Calculated properties

1. Ti₆SnN₃ in Cmcm, compare: mixture: LDA against the same mixture relaxed again ΔE_LDA vs. competing-phase mixture 34 meV/atom